DFT results

Within derived from the study of a defect (r2SCAN, against HSE06's band edges), and from the study of self-trapping (r2SCAN, with the carrier's self-interaction removed), calcium pyrotantalate (P2₁) is found to have an energy change on substituting a proton for a hole of -1.41 eV.
Ca2Y2HfCO2N2 (P4/nmm) was studied in DFT (r2SCAN), where its modulus of rigidity equals 116 GPa and its Young's modulus equals 278 GPa.
Sr₃Sc₂Si₃O₁₂ (Ia-3d) was studied in DFT (r2SCAN), where its volume equals 12.3 A^3/atom.
Within r2SCAN+U, Mn₄Nb₂O₉ (P-3c1) is found to have a maximum on-site magnetic moment of 4.20 μ_B, a μ_0M of 0.00 T and an energetic preference for ferromagnetism over the lowest-lying alternative ordering of -42 meV per magnetic atom. Measurements on it find an ordered moment of 5 μB (ordered corundum, for Mn).